[r²SCAN on r²SCAN+rVV10 geometries] dehydrated a-SiO2 (strained, exposed Si sites, 1.4 free OH nm⁻²), C atom (bonded to 2 H, C and Si) of intact adsorbed (3-aminopropyl)triethoxysilane, θ = 0.69 nm⁻² (remark: one small patch, and a learned potential made the glass; the surface is metastable, as it has a lower form): C Bader charge (ground state) = -0.75 e, net Bader charge of the core-ionized carbon atom, core-hole charge included = -1.41 e, change in adsorbate Bader electron population from the ground state to the core-hole state (overestimates electron transfer) = 0.08
[PBEsol on HSE06 geometries] monoclinic hafnium dioxide [P21/c], tungsten–vacancy defect pair (W_Hf–v_O), charge 0, spin 1, on the O site with 4 Hf at a mean 2.20 Å, about C1 symmetry, nucleus: Hf with 6 O at 2.01 to 2.27 Å, 3.32 Å from the atom with the most spin: Voronoi atomic spin population ρ = -0.004 electrons